Computed values

Formula  Space group  Case  Functional  E_surf [J m-2]
orthorhombic HfTiGe2Si2 (110) surface  F222, no. 22  8.6 Å thick film  r2SCAN+rVV10  2.18